Calculated properties

| compound | space group | measured | method | result |
|---|---|---|---|---|
| Sm2O2Se | P-3m1 | - | r²SCAN shifted to the HSE06 gap | long-wavelength index of refraction 2.26; high-frequency dielectric constant ε_∞ 5.09; refractive index at 589 nm 2.33; long-wavelength refractive-index anisotropy 0.035; 589 nm birefringence 0.036; Abbe number 23 |
| CdBeSe2 | Pmc21 | - | r²SCAN shifted to the HSE06 gap | long-wavelength index of refraction 2.44; high-frequency dielectric constant ε_∞ 5.93; refractive index at 589 nm 2.58; long-wavelength refractive-index anisotropy 0.080; 589 nm birefringence 0.084; direct absorption onset at α = 1 μm⁻¹ 2.69 eV |
| LaNbO4 | I41/amd | LaNbO4 (fergusonite, C2/c): refractive index 2.077 (single crystal, least principal value) | r²SCAN shifted to the HSE06 gap | long-wavelength index of refraction 1.93; high-frequency dielectric constant ε_∞ 3.74; refractive index at 589 nm 1.97; long-wavelength refractive-index anisotropy 0.137; 589 nm birefringence 0.146; Abbe number 38 |
| Sm(HCO2)3 | R3m | - | r²SCAN shifted to the HSE06 gap | long-wavelength index of refraction 1.70; high-frequency dielectric constant ε_∞ 2.90; refractive index at 589 nm 1.72; long-wavelength refractive-index anisotropy 0.018; 589 nm birefringence 0.022; Abbe number 54 |
| AgBi2Se3F | P21/m | - | r²SCAN shifted to the HSE06 gap + spin-orbit coupling | long-wavelength index of refraction 4.07; high-frequency dielectric constant ε_∞ 16.6; refractive index at 589 nm 4.27; long-wavelength refractive-index anisotropy 0.873; 589 nm birefringence 0.573; direct absorption onset at α = 1 μm⁻¹ 0.98 eV |
| C2H4NaO6P | P2/c | - | r²SCAN+rVV10 shifted to the HSE06 gap | long-wavelength index of refraction 1.53; high-frequency dielectric constant ε_∞ 2.34; refractive index at 589 nm 1.54; long-wavelength refractive-index anisotropy 0.071; 589 nm birefringence 0.074; Abbe number 75 |
| C15H12N2O4 | P-1 | - | r²SCAN+rVV10 shifted to the HSE06 gap | long-wavelength index of refraction 1.80; high-frequency dielectric constant ε_∞ 3.24; refractive index at 589 nm 1.87; long-wavelength refractive-index anisotropy 0.309; 589 nm birefringence 0.370; Abbe number 12 |
| CaIrSiO6 | P-31c | - | r²SCAN shifted to the HSE06 gap | long-wavelength index of refraction 2.41; high-frequency dielectric constant ε_∞ 5.82; refractive index at 589 nm 3.19; long-wavelength refractive-index anisotropy 0.457; 589 nm birefringence 1.798; direct absorption onset at α = 1 μm⁻¹ 1.82 eV |
| LaZrO2N | Pnma | - | r²SCAN shifted to the HSE06 gap | long-wavelength index of refraction 2.40; high-frequency dielectric constant ε_∞ 5.74; refractive index at 589 nm 2.50; long-wavelength refractive-index anisotropy 0.188; 589 nm birefringence 0.238; Abbe number 16 |
| PbCPH6Cl3 | Pm | - | r²SCAN shifted to the HSE06 gap + spin-orbit coupling | long-wavelength index of refraction 1.99; high-frequency dielectric constant ε_∞ 3.97; refractive index at 589 nm 2.18; long-wavelength refractive-index anisotropy 0.073; 589 nm birefringence 0.109; direct absorption onset at α = 1 μm⁻¹ 2.09 eV |
| C10H20N2O2 | P-1 | - | r²SCAN+rVV10 shifted to the HSE06 gap | long-wavelength index of refraction 1.58; high-frequency dielectric constant ε_∞ 2.51; refractive index at 589 nm 1.60; long-wavelength refractive-index anisotropy 0.124; 589 nm birefringence 0.132; Abbe number 55 |
| K6Na3GaSb4 | P63/mmc | - | r²SCAN+rVV10 shifted to the HSE06 gap | long-wavelength index of refraction 2.65; high-frequency dielectric constant ε_∞ 7.00; refractive index at 589 nm 3.53; long-wavelength refractive-index anisotropy 0.372; 589 nm birefringence 0.888; direct absorption onset at α = 1 μm⁻¹ 1.51 eV |
| AgGeTeO6 | C2/c | - | r²SCAN shifted to the HSE06 gap | long-wavelength index of refraction 2.36; high-frequency dielectric constant ε_∞ 5.57; refractive index at 589 nm 3.32; long-wavelength refractive-index anisotropy 0.428; 589 nm birefringence 1.515; direct absorption onset at α = 1 μm⁻¹ 2.18 eV |
| NaLi2Tl3Br6 | C2/m | - | r²SCAN+rVV10 shifted to the HSE06 gap | long-wavelength index of refraction 2.06; high-frequency dielectric constant ε_∞ 4.23; refractive index at 589 nm 2.14; long-wavelength refractive-index anisotropy 0.106; 589 nm birefringence 0.126; Abbe number 18 |
| Zn4V2O9 | P21 | - | r²SCAN shifted to the HSE06 gap | long-wavelength index of refraction 2.06; high-frequency dielectric constant ε_∞ 4.23; refractive index at 589 nm 2.12; long-wavelength refractive-index anisotropy 0.054; 589 nm birefringence 0.063; Abbe number 23 |
| Tl2Sm2NpS6 | C2/m | - | r²SCAN+rVV10 shifted to the HSE06 gap | long-wavelength index of refraction 2.42; high-frequency dielectric constant ε_∞ 5.86; refractive index at 589 nm 2.58; long-wavelength refractive-index anisotropy 0.072; 589 nm birefringence 0.111; direct absorption onset at α = 1 μm⁻¹ 2.57 eV |
| Au2In2SeS3 | C2 | - | r²SCAN+rVV10 shifted to the HSE06 gap | long-wavelength index of refraction 2.79; high-frequency dielectric constant ε_∞ 7.77; refractive index at 589 nm 3.26; long-wavelength refractive-index anisotropy 0.387; 589 nm birefringence 0.622; direct absorption onset at α = 1 μm⁻¹ 1.83 eV |
| WTeO6 | Fm-3m | - | r²SCAN shifted to the HSE06 gap | long-wavelength index of refraction 2.11; high-frequency dielectric constant ε_∞ 4.44; refractive index at 589 nm 2.18; Abbe number 20; direct absorption onset at α = 1 μm⁻¹ 4.26 eV; theoretical absorption onset energy minus bandgap 0.92 eV |
| LiLaW2O8 | P-1 | - | r²SCAN shifted to the HSE06 gap | long-wavelength index of refraction 2.04; high-frequency dielectric constant ε_∞ 4.15; refractive index at 589 nm 2.08; long-wavelength refractive-index anisotropy 0.076; 589 nm birefringence 0.085; Abbe number 31 |
| KYHgSe3 | Cmcm | - | r²SCAN+rVV10 shifted to the HSE06 gap | long-wavelength index of refraction 2.48; high-frequency dielectric constant ε_∞ 6.13; refractive index at 589 nm 2.72; long-wavelength refractive-index anisotropy 0.180; 589 nm birefringence 0.235; direct absorption onset at α = 1 μm⁻¹ 2.31 eV |
| C30H35N3O4 | P1 | - | r²SCAN+rVV10 shifted to the HSE06 gap | long-wavelength index of refraction 1.73; high-frequency dielectric constant ε_∞ 2.98; refractive index at 589 nm 1.76; long-wavelength refractive-index anisotropy 0.205; 589 nm birefringence 0.237; Abbe number 27 |
| Bi3CoO7 | Ama2 | - | r²SCAN+U shifted to the HSE06 gap | long-wavelength index of refraction 2.73; high-frequency dielectric constant ε_∞ 7.43; refractive index at 589 nm 2.47; long-wavelength refractive-index anisotropy 0.177; 589 nm birefringence 0.680; direct absorption onset at α = 1 μm⁻¹ 1.41 eV |
| YIrF7 | P21/c | - | r²SCAN shifted to the HSE06 gap | long-wavelength index of refraction 1.64; high-frequency dielectric constant ε_∞ 2.68; refractive index at 589 nm 1.79; long-wavelength refractive-index anisotropy 0.069; 589 nm birefringence 0.295; direct absorption onset at α = 1 μm⁻¹ 2.26 eV |
| RbNaBi2O4 | C2 | - | r²SCAN shifted to the HSE06 gap | long-wavelength index of refraction 1.97; high-frequency dielectric constant ε_∞ 3.87; refractive index at 589 nm 2.04; long-wavelength refractive-index anisotropy 0.156; 589 nm birefringence 0.179; Abbe number 17 |